r2SCAN+D3(BJ) predicts that S on the P site (S_{P}) in CdPSe3 (space group R-3) (25% S) (remark: doubtful: the moment doesn't fit the electron count, so bands are partly filled on this k-mesh) has a computed E_LUMO − E_HOMO of 0.000 eV.
DFT (LDA) predicts that As substituting for Se (site 2 of 2) in Cd3S2Se (space group P3m1) (16.7% As) has a computed E_LUMO − E_HOMO of 0.000 eV.
DFT (LDA) predicts that gamma-gallium(II) selenide (under +2% of biaxial strain in the (0001) plane) has a computed E_LUMO − E_HOMO of 0.140 eV.
DFT-HSE06 predicts that Bi on the Sr site (Bi_{Sr}) in Sr2ZnN2 (space group I4/mmm) (1 in 10) has a computed E_LUMO − E_HOMO of 0.752 eV, a total spin magnetic moment of the cell of 1 μB and a maximum atom-resolved spin moment of 0.275 μB.